Simulation summary

RPBE on rescaled rev-vdW-DF2 geometries run on Co/Si-terminated CoSi(100) with one Si atom in the outermost plane replaced by Ga (remark: the same calculation in rev-vdW-DF2 missed its lab check on pure metals) finished: energy of segregation from the corresponding site 4.4 Å deep to this site (negative if favorable) = -0.47 eV
r2SCAN (VASP) run on InP (F-43m, #216), substitutional Ge solute on the P site at a coherent (111) twin boundary, rotational twin, defect charge q = -1 (remark: not checked against measurements; uncertain by about 0.005 eV from the potential step across the fault) finished: dopant segregation energy at the site closest to the fault plane, taken from the side of the polar fault with the lower dopant energy, negative values meaning segregation is favored = 0.020 eV, dopant segregation energy at the most favorable site near the fault, taken from the side of the polar fault with the lower dopant energy, negative values meaning segregation is favored = 0.008 eV
RPBE on rescaled rev-vdW-DF2 geometries run on single iodine atom substituted into the titanium lattice 2.2 Å beneath the (0001) face (remark: the same calculation in rev-vdW-DF2 missed its lab check on pure metals; magnetic, but relaxed without spin; reference state: magnetic, but relaxed without spin) finished: energy of segregation from the corresponding site 4.5 Å deep to this site (negative if favorable) = 0.58 eV
r2SCAN+rVV10 on rescaled rev-vdW-DF2 geometries run on platinum substituting for a single nickel atom 0.7 Å beneath the nickel-terminated (100) surface of delta-Ni2Si, b < a < c setting (remark: the same calculation in rev-vdW-DF2 missed its lab check on pure metals) finished: energy of segregation from the corresponding site 3.8 Å deep to this site (negative if favorable) = -0.55 eV
RPBE on r2SCAN geometries run on Cu (Fm-3m), Au on Cu's site at the top of the slip by 1/2[1-10] on (110) (remark: not checked against measurements) finished: E_seg at the site nearest the fault plane, negative for binding = 0.004 eV, segregation energy at the lowest-energy site near the fault (negative = bound) = -0.021 eV
PBEsol on r2SCAN geometries run on Ru (P63/mmc), interstitial C at the I1 stacking fault on (0001) (remark: not checked against measurements) finished: minimum segregation energy over the fault sites (E_seg < 0 when bound) = -0.864 eV
PBEsol on r2SCAN geometries run on Ta (Im-3m, #229), Y substituting for Ta at the unstable stacking fault for 1/2[1-11] slip on (110) (remark: not checked against measurements) finished: E_seg at the site nearest the fault plane, negative for binding = -0.535 eV
r²SCAN run on AlN (P63mc, #186), Sn substituting for N at an IDB*-type inversion domain boundary on (10-10), charge state -1 (remark: not checked against measurements) finished: E_seg at the site nearest the fault plane, negative for binding = 0.082 eV, segregation energy at the lowest-energy site near the fault (negative = bound) = -0.018 eV
r²SCAN run on GaSb (F-43m, #216), substitutional Cd solute on the Ga site at a coherent (111) twin boundary, rotational twin, defect charge q = -1 (remark: not checked against measurements) finished: dopant segregation energy at the site closest to the fault plane, taken from the side of the polar fault with the lower dopant energy, negative values meaning segregation is favored = -0.008 eV
HSE06 on r2SCAN geometries (VASP) run on GaP (F-43m, #216), substitutional Te solute on the P site at a coherent (111) twin boundary, rotational twin, defect charge q = +1 (remark: not checked against measurements; uncertain by about 0.005 eV from the potential step across the fault) finished: dopant segregation energy at the site closest to the fault plane, taken from the side of the polar fault with the lower dopant energy, negative values meaning segregation is favored = -0.033 eV
PBEsol on r2SCAN geometries run on W (Im-3m, #229), substitutional Mg solute on the W site at a coherent (112) twin boundary (remark: not checked against measurements; the reference site may not be converged) finished: E_seg at the site nearest the fault plane, negative for binding = 0.092 eV, segregation energy at the lowest-energy site near the fault (negative = bound) = -0.093 eV
r²SCAN run on ZnO (P63mc, #186), Cd substituting for Zn at the I2 intrinsic stacking fault on (0001), charge state 0 (remark: not checked against measurements) finished: E_seg at the site nearest the fault plane, negative for binding = -0.022 eV, Δγ per 1% of sites (dilute random solution estimate) = 0.6 mJ/m²
RPBE on rescaled rev-vdW-DF2 geometries run on Cl in place of one Ti atom 0.2 Å below the Si/Ti-terminated Ti5Si3(0001) surface, Cl relaxes off the site (remark: the same calculation in rev-vdW-DF2 missed its lab check on pure metals; reference state: not fully relaxed) finished: energy of segregation from the corresponding site 5.1 Å deep to this site (negative if favorable) = -2.76 eV
r²SCAN run on Al3Sc (Pm-3m, #221), substitutional Hf solute on the Sc site at a coherent (111) twin boundary (remark: not checked against measurements; the reference site may not be converged) finished: E_seg at the site nearest the fault plane, negative for binding = 0.068 eV, segregation energy at the lowest-energy site near the fault (negative = bound) = 0.048 eV, Δγ per 1% of sites (dilute random solution estimate) = 1.1 mJ/m²
r²SCAN run on Rh (Fm-3m, #225), Ni substituting for Rh at the unstable stacking fault for 1/6[11-2] slip on (111) (remark: not checked against measurements) finished: E_seg at the site nearest the fault plane, negative for binding = -0.058 eV, Δγ per 1% of sites (dilute random solution estimate) = -3.5 mJ/m²
PBEsol on r2SCAN geometries run on GaN (P63mc, #186), beryllium replacing gallium at the prismatic stacking fault on the (11-20) plane, 1/2[1-101] shift, net charge -1 in units of the elementary charge (remark: not checked against measurements) finished: E_seg at the site nearest the fault plane, negative for binding = -0.063 eV
HSE06 on r2SCAN geometries (VASP) run on AlP (F-43m, #216), scandium replacing aluminum at the intrinsic stacking fault on the (111) plane, charge state 0 (remark: not checked against measurements) finished: E_seg at the site nearest the fault plane, negative for binding = -0.079 eV
PBEsol on rescaled r2SCAN geometries (VASP) run on Si (Fd-3m), B on Si's site at the coherent twin boundary on (111), charge -1 (remark: not checked against measurements) finished: E_seg at the site nearest the fault plane, negative for binding = 0.045 eV, segregation energy at the lowest-energy site near the fault (negative = bound) = -0.003 eV
HSE06 on r2SCAN geometries (VASP) run on SiC (P63mc), Sb on Si's site at the single Shockley stacking fault (3,1) on (0001), 4H polytype, Zhdanov numbers counted towards the Si face, charge +1 (remark: not checked against measurements; uncertain by about 0.005 eV from the potential step across the fault) finished: segregation energy (on the site nearest the fault plane, negative if bound, from the bulk's hexagonal site, from the side of the polar fault on which the guest's energy is lower) = 0.057 eV, segregation energy (on the lowest site near the fault, negative if bound, from the bulk's hexagonal site, from the side of the polar fault on which the guest's energy is lower) = 0.024 eV
r2SCAN+rVV10 on rescaled rev-vdW-DF2 geometries run on Sc-terminated ScSi(010) with one Si atom 0.4 Å below the surface replaced by Cu, axes c < a < b (remark: the same calculation in rev-vdW-DF2 missed its lab check on pure metals; reference state: run without spin, though it may be magnetic) finished: energy of segregation from the corresponding site 5.4 Å deep to this site (negative if favorable) = -0.22 eV
HSE06 on r2SCAN geometries (VASP) run on GaAs (F-43m, #216), magnesium replacing gallium at the intrinsic stacking fault on the (111) plane, charge state -1 (remark: not checked against measurements; uncertain by about 0.005 eV from the potential step across the fault) finished: dopant segregation energy at the site closest to the fault plane, taken from the side of the polar fault with the lower dopant energy, negative values meaning segregation is favored = -0.041 eV
r2SCAN+rVV10 on rescaled rev-vdW-DF2 geometries run on As in place of one Ni atom 1.4 Å below the Al-terminated NiAl(100) surface (remark: the same calculation in rev-vdW-DF2 missed its lab check on pure metals; metastable, as the impurity lies over 1 eV lower away from the site) finished: energy of segregation from the corresponding site 4.3 Å deep to this site (negative if favorable) = -0.28 eV
r²SCAN run on TiSi2 (Fddd, #70), aluminum on the silicon sublattice at the (001) stacking fault, fault vector 1/4[110], cell axes ordered b < a < c (remark: not checked against measurements) finished: E_seg at the site nearest the fault plane, negative for binding = -0.005 eV, segregation energy at the lowest-energy site near the fault (negative = bound) = -0.026 eV
r²SCAN run on Mo (Im-3m, #229), P substituting for Mo at the unstable stacking fault for 1/2[1-11] slip on (110) (remark: not checked against measurements; the reference site may not be converged) finished: E_seg at the site nearest the fault plane, negative for binding = -1.001 eV, Δγ per 1% of sites (dilute random solution estimate) = -46.1 mJ/m²
PBEsol on rescaled r2SCAN geometries (VASP) run on InAs (F-43m, #216), tellurium replacing arsenic at the intrinsic stacking fault on the (111) plane, charge state +1 (remark: not checked against measurements; uncertain by about 0.005 eV from the potential step across the fault) finished: dopant segregation energy at the site closest to the fault plane, taken from the side of the polar fault with the lower dopant energy, negative values meaning segregation is favored = -0.005 eV, dopant segregation energy at the most favorable site near the fault, taken from the side of the polar fault with the lower dopant energy, negative values meaning segregation is favored = -0.009 eV
rev-vdW-DF2 run on single Br-for-W substitution 3.1 Å under the terminating Si plane of tetragonal WSi2(112), bromine relaxes away from the ideal site (remark: this method missed its lab check on pure metals; metastable, as a structure with a displaced host atom lies over 1 eV lower; reference state: metastable, as a structure with a displaced host atom lies lower) finished: energy of segregation from the corresponding site 5.1 Å deep to this site (negative if favorable) = -1.20 eV
RPBE on r2SCAN geometries run on Al (Fm-3m, #225), In substituting for Al at the unstable stacking fault for 1/6[11-2] slip on (111) (remark: not checked against measurements) finished: E_seg at the site nearest the fault plane, negative for binding = -0.105 eV
HSE06 on r2SCAN geometries run on BN (F-43m, #216), iron replacing boron at the intrinsic stacking fault on the (111) plane, charge state 0 (remark: not checked against measurements; the reference site may not be converged; the guest's magnetic state differs between sites; this method finds another magnetic state) finished: E_seg at the site nearest the fault plane, negative for binding = -0.025 eV, segregation energy at the lowest-energy site near the fault (negative = bound) = -0.203 eV
PBEsol on r2SCAN geometries run on AlAs (F-43m, #216), antimony replacing arsenic at the intrinsic stacking fault on the (111) plane, charge state 0 (remark: not checked against measurements) finished: E_seg at the site nearest the fault plane, negative for binding = -0.015 eV
r²SCAN run on TaSi2 (P6222, #180), molybdenum on the tantalum sublattice at the (0001) stacking fault, displacement vector 1/6[2-1-10] (remark: not checked against measurements) finished: E_seg at the site nearest the fault plane, negative for binding = 0.027 eV, segregation energy at the lowest-energy site near the fault (negative = bound) = -0.047 eV, Δγ per 1% of sites (dilute random solution estimate) = -1.0 mJ/m²
r2SCAN (VASP) run on Ge (Fd-3m, #227), interstitial Cu at the (111) extrinsic stacking fault, charge state +1 (remark: not checked against measurements) finished: segregation energy at the most favorable site in or next to the fault (negative if bound) = -0.075 eV
r²SCAN run on CdTe (F-43m), Te vacancy at the intrinsic stacking fault on (111), charge 0 (remark: not checked against measurements) finished: E_seg at the site nearest the fault plane, negative for binding = -0.009 eV